PBEsol on HSE06 geometries gives a Sn–Ti defect pair (Sn_Hf–Ti_Hf) in monoclinic hafnium oxide (charge +1, spin 1/2, about C1 symmetry, nucleus: O with 1 Ti at 2.06 Å, 1 Hf at 2.23 Å and 1 Sn at 2.27 Å, with the most spin) an isotropic ¹⁷O HFCC of -19.2 MHz, an anisotropic part b of the ¹⁷O hyperfine interaction (A∥ = a_iso + 2b) of -73.4 MHz, a ¹⁷O nuclear quadrupole coupling e²Qq/h of -6.56 MHz and a site spin magnetisation (Voronoi-cell integration) of 0.508 electrons. DD-PBE0 on HSE06 geometries predicts that a C–Nb defect pair (C_O–Nb_Zr) in monoclinic zirconia in #14 (charge 0, spin 1/2, on the O site with 4 Zr at a mean 2.21 Å, about C1 symmetry, nucleus: O with 3 Zr at 2.15 to 2.27 Å and 1 Nb at 2.23 Å, 2.54 Å from the atom with the most spin) (remark: this charge is never the stable one) has an isotropic ¹⁷O HFCC of -23.8 MHz, an anisotropic part b of the ¹⁷O hyperfine interaction (A∥ = a_iso + 2b) of -10.5 MHz, a ¹⁷O nuclear quadrupole coupling e²Qq/h of -1.68 MHz and a site spin magnetisation (Voronoi-cell integration) of 0.065 electrons. PBEsol on HSE06 geometries predicts that a Ga–Ge defect pair (Ga_Al–Ge_Al) in corundum (alumina) (charge 0, spin 1/2, about C3 symmetry, nucleus: O with 2 Al at 1.84 to 1.85 Å, 1 Ga at 2.05 Å and 1 Ge at 2.12 Å, 2.12 Å from the atom with the most spin, mean of 3 alike) (remark: this charge is never the stable one) has an isotropic ¹⁷O HFCC of -54.4 MHz, an anisotropic part b of the ¹⁷O hyperfine interaction (A∥ = a_iso + 2b) of -10.3 MHz, a ¹⁷O nuclear quadrupole coupling e²Qq/h of 2.20 MHz and a site spin magnetisation (Voronoi-cell integration) of 0.066 electrons. PBEsol on HSE06 geometries gives a Be–In defect pair (Be_Ga–In_Ga) in beta-gallium oxide (charge +1, spin 1, on the Ga site with 4 O at a mean 1.84 Å and the Ga site with 6 O at a mean 2.00 Å, about C1 symmetry, nucleus: O with 1 Be at 1.76 Å, 1 Ga at 2.16 Å and 1 In at 2.26 Å, with the most spin) an isotropic ¹⁷O HFCC of -13.3 MHz, an anisotropic part b of the ¹⁷O hyperfine interaction (A∥ = a_iso + 2b) of -40.4 MHz, a ¹⁷O nuclear quadrupole coupling e²Qq/h of -6.68 MHz and a site spin magnetisation (Voronoi-cell integration) of 0.656 electrons. DD-PBE0 on HSE06 geometries predicts that a Zr–H defect pair (Zr_Y–Hᵢ) in cubic yttrium oxide in #206 (charge -1, spin 1/2, on the Y site with 6 O at a mean 2.28 Å, about C1 symmetry, nucleus: O with 1 Zr at 2.18 Å and 3 Y at 2.25 to 2.30 Å, 2.18 Å from the atom with the most spin) has an isotropic ¹⁷O HFCC of -8.55 MHz, an anisotropic part b of the ¹⁷O hyperfine interaction (A∥ = a_iso + 2b) of -3.97 MHz, a ¹⁷O nuclear quadrupole coupling e²Qq/h of -1.18 MHz and a site spin magnetisation (Voronoi-cell integration) of 0.062 electrons. r2SCAN on HSE06 geometries predicts that Tc at the Si position (Tc_Si) in alpha-quartz silica (charge +1, spin 1, about C2 symmetry, nucleus: O with 1 Si at 1.67 Å and 1 Tc at 1.80 Å, 1.8 Å from the atom with the most spin, mean of 2 alike) (remark: in a test radical the isotropic part was over 25% off the all-electron value) has an isotropic ¹⁷O HFCC of -12.6 MHz and an anisotropic part b of the ¹⁷O hyperfine interaction (A∥ = a_iso + 2b) of 6.99 MHz. hybrid DFT (HSE06) gives Si on Hf's site next to Si on Hf's site in HfSiO4 in I41/amd (charge -1, spin 1/2, about C1 symmetry, nucleus: O with 2 Si at 1.60 to 1.63 Å, 2.75 Å from the atom with the most spin) (remark: this charge is never the stable one) an isotropic ¹⁷O HFCC of -67.8 MHz, an anisotropic part b of the ¹⁷O hyperfine interaction (A∥ = a_iso + 2b) of -6.56 MHz, a ¹⁷O nuclear quadrupole coupling e²Qq/h of -5.44 MHz, an electric field gradient asymmetry parameter of 0.34, a site spin magnetisation (Voronoi-cell integration) of 0.059 electrons and a s-projected spin magnetization within the atom's PAW sphere of 0.007 electrons. hybrid DFT (HSE06) predicts that Tc at the In position (Tc_In) in cubic indium oxide (charge +3, spin 1/2, on the In site with 6 O at a mean 2.19 Å, about C2 symmetry, nucleus: O with 1 Tc at 1.85 Å and 3 In at 2.34 to 2.42 Å, 1.85 Å from the atom with the most spin, mean of 2 alike) has an isotropic ¹⁷O HFCC of -6.05 MHz, an anisotropic part b of the ¹⁷O hyperfine interaction (A∥ = a_iso + 2b) of -14.8 MHz, a ¹⁷O nuclear quadrupole coupling e²Qq/h of 3.61 MHz, an electric field gradient asymmetry parameter of 0.48, a site spin magnetisation (Voronoi-cell integration) of 0.083 electrons and a s-projected spin magnetization within the atom's PAW sphere of 0.001 electrons. hybrid DFT (HSE06) predicts that Cr at the Ti position (Cr_Ti) in rutile (titanium dioxide) (charge +1, spin 1/2, about C1 symmetry, nucleus: O with 1 Cr at 1.91 Å and 2 Ti at 1.96 to 1.99 Å, 1.91 Å from the atom with the most spin) has an isotropic ¹⁷O HFCC of 3.98 MHz, an anisotropic part b of the ¹⁷O hyperfine interaction (A∥ = a_iso + 2b) of -5.33 MHz, a ¹⁷O nuclear quadrupole coupling e²Qq/h of -3.21 MHz, an electric field gradient asymmetry parameter of 0.48, a site spin magnetisation (Voronoi-cell integration) of -0.004 electrons and a s-projected spin magnetization within the atom's PAW sphere of -0.001 electrons. r2SCAN on HSE06 geometries predicts that Li at the Mg position (Li_Mg) in B1 magnesium oxide (charge +1, spin 1, about Cs symmetry, nucleus: O with 5 Mg at 2.07 to 2.15 Å and 1 Li at 2.15 Å, 2.94 Å from the atom with the most spin) (remark: HSE06, which gave the structure, may spread the hole too far; in a test radical the isotropic part was over 25% off the all-electron value) has an isotropic ¹⁷O HFCC of -9.83 MHz and an anisotropic part b of the ¹⁷O hyperfine interaction (A∥ = a_iso + 2b) of -10.3 MHz. hybrid DFT (HSE06) gives a W–O defect pair (W_Hf–Oᵢ) in HZO in #7 (polar orthorhombic phase, Hf and Zr in alternate (001) planes, charge +1, spin 1/2, about C1 symmetry, nucleus: O with 1 Hf at 1.97 Å and 2 Zr at 2.01 to 2.08 Å, 2.48 Å from the atom with the most spin) (remark: this charge is never the stable one) an isotropic ¹⁷O HFCC of -2.82 MHz, an anisotropic part b of the ¹⁷O hyperfine interaction (A∥ = a_iso + 2b) of -2.40 MHz, a ¹⁷O nuclear quadrupole coupling e²Qq/h of 1.10 MHz, an electric field gradient asymmetry parameter of 0.65, a site spin magnetisation (Voronoi-cell integration) of 0.011 electrons and a local p-channel spin population (PAW-sphere projection) of 0.010 electrons. r2SCAN on HSE06 geometries predicts that Cr at the Ge position (Cr_Ge) in rutile germanium dioxide (charge 0, spin 1, about D2h symmetry, nucleus: O with 3 Ge at 1.87 to 1.91 Å, 3.45 Å from the atom with the most spin, mean of 4 alike) (remark: in a test radical the isotropic part was over 25% off the all-electron value) has an isotropic ¹⁷O HFCC of -2.79 MHz and an anisotropic part b of the ¹⁷O hyperfine interaction (A∥ = a_iso + 2b) of -0.44 MHz. r2SCAN on HSE06 geometries gives a P–Y defect pair (P_Si–Y_Zr) in zircon-type ZrSiO₄ (charge +1, spin 1/2, about Cs symmetry, nucleus: O with 1 Si at 1.69 Å, 1 Zr at 2.28 Å and 1 Y at 2.50 Å, with the most spin) (remark: in a test radical the isotropic part was over 25% off the all-electron value) an isotropic ¹⁷O HFCC of -54.8 MHz and an anisotropic part b of the ¹⁷O hyperfine interaction (A∥ = a_iso + 2b) of -71.8 MHz.